Ba<sub>3</sub>BiRh<sub>2</sub>O<sub>9</sub> (P-3m1) by r²SCAN => average on-site plus induced spin moment μ<sub>s</sub> per Rh 1.49 μB
KNaHfCl6 (P-31c) by r²SCAN+rVV10 => cohesive energy including spin-orbit coupling 4.02 eV atom⁻¹
Sr2Ni4Sn3Ge (P-4m2) by r²SCAN => ρλ product along the least favorable axis 33.3 ×10⁻¹⁶ Ω m²
BaLa<sub>3</sub>Ni<sub>2</sub>O<sub>8</sub> (Amm2) by r²SCAN+U => hull distance 15 meV/atom, mass per unit volume 6.95 g/cm3